BaMgH4 (110) (space group Cmcm), 7.9 Å film / MS-B86bl / VBM depth below vacuum 3.48 eV
ScIn4AlN6 (space group C2), neutral indium vacancy (site 3 of 4), 36-atom cell, from the pure elements / DFT (PBEsol) / formation energy E_f 6.19 eV
Bi3InTe6 (010) (space group Cmc21), 7.6 Å film / HISS / calculated energy band gap 1.56 eV
SrRh6GeAs3 (space group P-6m2), phosphorus replacing arsenic, 1 in 9 / v2-sregTM / near-Fermi-level density of states (DOS, window half-width ≈ 0.4 eV) 0.468 states/eV per atom
Te (111) (space group Pm-3m), 9.1 Å film / r2SCAN meta-GGA / workfunction 4.61 eV [experiment: Te (P3121): work function 4.73 eV (approximate, photoelectric threshold)]
Ti3MoCu2 (110) (space group P4/mmm), 4.4 Å film / HSE06 hybrid DFT / workfunction 4.36 eV
HfCoNiGa (110) (space group F-43m), 4.2 Å film / DFT (PBEsol) / workfunction 3.94 eV
TaV2MoO6 (space group P1), fluorine replacing oxygen (site 2 of 2), 1 in 18 / PBEsol+DMFT / largest screened d-shell local moment in the paramagnetic phase 2.750 μ_B / max. instantaneous d moment 2.878 μ_B
Ag3Te2 (space group P-421m), (001) surface, 10.2 Å film / HSE06 hybrid DFT / calculated energy band gap 0.00 eV
chalcopyrite CuGaS2 (space group I-42d), Fe substituting for Cu, 1 in 8 / r2SCAN meta-GGA / total magnetic moment per cell 3 μ_B / maximum atom-resolved spin moment 2.679 μ_B
cubic Laves phase ThOs2, neutral osmium vacancy, 24-atom cell, Os-rich / r2SCAN meta-GGA / formation energy E_f 1.90 eV
SrCuPtGe2 (space group I-4m2) / r2SCAN meta-GGA / unit-cell parameter a 4.318 Å / c-axis length 10.34 Å